First-principles data

transition-state theory on r2SCAN+rVV10 predicts that the reaction C4H4N* + H2O → pyrrole + OH* at a full inhibitor layer of pyrrole (bound by pyrrole → C4H4N* + ½ H2; 4.7 per nm²) on bare W(110) surface (surface cell area 1.48 nm², p = 10 Pa) (remark: this method missed its lab check on layers' densities and losses) has a Arrhenius activation energy of the reaction from the adsorbed state (250 °C) of 0.57 eV, a log10 of the prefactor of the reaction from the adsorbed state in s⁻¹ (250 °C) of 10.9, a log10 of the rate constant of the reaction from the adsorbed state in s⁻¹ (250 °C) of 5.4, a log10 of the reverse rate constant in s⁻¹ (250 °C) of 0.4, a Arrhenius activation energy of desorption of the gaseous product (250 °C) of 1.66 eV and a log10 of the prefactor of desorption of the gaseous product in s⁻¹ (250 °C) of 19.3.

transition-state theory on ωB97M-V//r2SCAN+rVV10 gives the reaction Cl* + Hf(MeCp)2Me(OMe) → Me* + Hf(MeCp)2Cl(OMe) (Hf(MeCp)2Me(OMe) = methoxo(methyl)bis(methylcyclopentadienyl)hafnium) on monoclinic HfO2(-111) chlorinated to 2.3 Cl/nm² at terminal sites and 6.9 Cl/nm² at bridging sites (surface cell area 1.31 nm², p = 10 Pa) (remark: r2SCAN+rVV10 missed its lab check on sticking probabilities; includes the strain of a crowded layer) a Arrhenius activation energy of the reaction from the adsorbed state (250 °C) of 1.67 eV, a log10 of the rate constant of the reaction from the adsorbed state in s⁻¹ (250 °C) of -5.4, a log10 of the reverse rate constant in s⁻¹ (250 °C) of -4.1 and a log10 of the reaction probability per collision (250 °C) of -16.6.

transition-state theory on rev-vdW-DF2//r2SCAN+rVV10 predicts that the reaction Ru(tmm)(CO)3 → Ru(tmm)(CO)2* + CO (Ru(tmm)(CO)3 = tricarbonyl(trimethylenemethane)ruthenium) on (0001) face of beta-Si3N4 carrying 6.0 silicon-hydrogen bonds and 6.0 NH groups per square nanometre (surface cell area 1.50 nm², p = 10 Pa) (remark: this method missed its lab check on sticking probabilities; from a constrained structure, not a true saddle; with estimated vibrations) has a Arrhenius activation energy of the reaction from the adsorbed state (250 °C) of 1.63 eV, a log10 of the rate constant of the reaction from the adsorbed state in s⁻¹ (250 °C) of -4.4 and a log10 of the reaction probability per collision (250 °C) of -17.9.

transition-state theory on optB88-vdW//r2SCAN+rVV10 gives the reaction N-H* + HfCl4 → N-HfCl3* + HCl at a full inhibitor layer of butanethiol (bound by BuSH + NH2* → C4H9S* + NH3; 3.4 per nm²), less one molecule per cell, on Si(100)(2×1) saturated with one NH2/H pair per dimer (all NH2 on one side of the row) (surface cell area 1.18 nm², p = 10 Pa) (remark: not checked against measurements; from a constrained structure, not a true saddle; with estimated vibrations) a Arrhenius activation energy of the reaction from the adsorbed state (250 °C) of 1.52 eV, a log10 of the rate constant of the reaction from the adsorbed state in s⁻¹ (250 °C) of -0.3, a log10 of the reverse rate constant in s⁻¹ (250 °C) of 10.4 and a log10 of the reaction probability per collision (250 °C) of -4.2.

transition-state theory on ωB97M-V//r2SCAN+rVV10 gives the reaction O-H* + Cu(dmap)2 → O-Cu(dmap)* + Hdmap (Cu(dmap)2 = bis(1-dimethylamino-2-propoxo)copper) at a full inhibitor layer of (dimethylamino)trimethylsilane (bound by SiMe3(NMe2) + H* → SiC3H9* + C2H7N; 0.7 per nm²) on methylated amorphous SiO2 (a model of SiOCH), with 2.8 Si-CH3 and 1.4 OH per nm² (1.45 nm² cell, gas at 10 Pa) (remark: not checked against measurements; one patch of a glass that a learned potential made; the slab may have a lower form; with estimated vibrations) a Arrhenius activation energy of the reaction from the adsorbed state (250 °C) of 0.53 eV, a log10 of the rate constant of the reaction from the adsorbed state in s⁻¹ (250 °C) of 7.2, a log10 of the reverse rate constant in s⁻¹ (250 °C) of 9.8, a Arrhenius activation energy of desorption of the gaseous product (250 °C) of 1.19 eV, a log10 of the rate constant of desorption of the gaseous product in s⁻¹ (250 °C) of 7.8 and a log10 of the reaction probability per collision (250 °C) of -5.2.

transition-state theory on r2SCAN+rVV10 predicts that the reaction Ru(tmm)(CO)3 → Ru(tmm)(CO)3* (between the inhibitors; Ru(tmm)(CO)3 = tricarbonyl(trimethylenemethane)ruthenium) at a full inhibitor layer of (dimethylamino)dimethyl(octyl)silane (bound by SiMe2(nOct)(NMe2) → SiC12H28N* + ½ H2; 1.9 per nm²) on bare Ru(0001) surface (surface cell area 1.57 nm², p = 10 Pa) (remark: not checked against measurements; from a constrained structure, not a true saddle; the top may be a constrained point on the way into the layer; with estimated vibrations) has a Arrhenius activation energy of the reaction from the adsorbed state (250 °C) of 0.61 eV, a log10 of the prefactor of the reaction from the adsorbed state in s⁻¹ (250 °C) of 12.1, a log10 of the rate constant of the reaction from the adsorbed state in s⁻¹ (250 °C) of 6.2, a log10 of the reverse rate constant in s⁻¹ (250 °C) of -13.0 and a log10 of the reaction probability per collision (250 °C) of -2.8.

transition-state theory on rev-vdW-DF2//r2SCAN+rVV10 gives the reaction C8H10N* + H2 → PhNMe2 + H* at a full inhibitor layer of N,N-dimethylaniline (bound by PhNMe2 → C8H10N* + ½ H2; 2.2 per nm²) on clean TiN(100) (surface cell area 1.78 nm², p = 10 Pa) (remark: r2SCAN+rVV10 missed its lab check on layers' densities and losses) a Arrhenius activation energy of the reaction from the adsorbed state (250 °C) of 0.67 eV, a log10 of the rate constant of the reaction from the adsorbed state in s⁻¹ (250 °C) of 3.5, a log10 of the reverse rate constant in s⁻¹ (250 °C) of 5.6, a Arrhenius activation energy of desorption of the gaseous product (250 °C) of 1.23 eV, a log10 of the rate constant of desorption of the gaseous product in s⁻¹ (250 °C) of 7.3 and a log10 of the reaction probability per collision (250 °C) of -9.3.

transition-state theory on rev-vdW-DF2//r2SCAN+rVV10 gives the reaction [C4H9S]* + Co(CO)3(NO) → [C4H9S]Co(CO)2(NO)* + CO at a full inhibitor layer of butanethiol (bound by BuSH → C4H9S* + ½ H2; 6.1 per nm²), less one molecule per cell, on bare Cu(111) surface (surface cell area 1.48 nm², p = 10 Pa) (remark: not checked against measurements; the top may be a constrained point on the way into the layer; with estimated vibrations) a Arrhenius activation energy of the reaction from the adsorbed state (250 °C) of 1.42 eV, a log10 of the rate constant of the reaction from the adsorbed state in s⁻¹ (250 °C) of -1.1, a log10 of the reverse rate constant in s⁻¹ (250 °C) of 12.7 and a log10 of the reaction probability per collision (250 °C) of -15.0.

transition-state theory on r2SCAN+rVV10 predicts that the reaction [C4H9S]* + Ru(EtCp)2 → EtCp* + [C4H9S]Ru(EtCp) (Ru(EtCp)2 = bis(ethylcyclopentadienyl)ruthenium) at a full inhibitor layer of butanethiol (bound by BuSH + OH* → C4H9S* + H2O; 3.8 per nm²), less one molecule per cell, on model ruthenium native oxide, disordered RuO2 on Ru(0001), OH density 3.8 per nm² (surface cell area 1.57 nm², p = 10 Pa) (remark: not checked against measurements; from a constrained structure, not a true saddle; one patch of a glass that a learned potential made; the reference layer relaxed to a lower form; with estimated vibrations) has a Arrhenius activation energy of the reaction from the adsorbed state (250 °C) of 2.91 eV, a log10 of the prefactor of the reaction from the adsorbed state in s⁻¹ (250 °C) of 13.5 and a log10 of the rate constant of the reaction from the adsorbed state in s⁻¹ (250 °C) of -14.5.